Calculated properties

Q: What does HSE06 ΔSCF on r²SCAN+rVV10 geometries give for a surface Zr atom (bonded to 6 O, and to Cl of the adsorbate; 1.4 Å below the adsorbate-free surface's top heavy atom; one of 4 alike) beside the adsorbed product of the step HfCl3* → HfCl2* + Cl* (earlier: HfCl4 dissociates at its bond to Cl) on clean (-111) face of ZrO2 in the monoclinic phase (surface concentration Γ = 0.75 nm⁻²) (remark: its lab check passed, but had no case like this; the product may have lower forms; less sure for a transition metal in a compound)?
A: The EB(Zr 3d5/2) − EB(substrate Zr 3d5/2) is 0.21 eV.